Simulation summary

Experimentally, P4N4Cl8 (phase not stated) has a formation enthalpy of -259.2 kcal/mol (relative to white phosphorus). P5N5Cl10 in P1 was studied in r2SCAN+D4, where its energy of formation equals -0.71 eV/atom.